Q: What does PET-OMat-S (machine-learned potential) give for HfWVC2 in R3m?
A: The C44 is 119.1 GPa, the Poisson's ratio from the Hill-averaged bulk and shear moduli is 0.265, the speed of sound (longitudinal, polycrystalline) is 5.818 km/s, the shear sound speed (polycrystalline) is 3.291 km/s and the elastic-constant Debye temperature TD is 474.5 K.

Task: estimate the PET-OMAD-S (machine-learned potential) result for BiNb2SbS4 in P-3m1.
Answer: C44 6.84 GPa and Poisson's ratio from the Hill-averaged bulk and shear moduli 0.367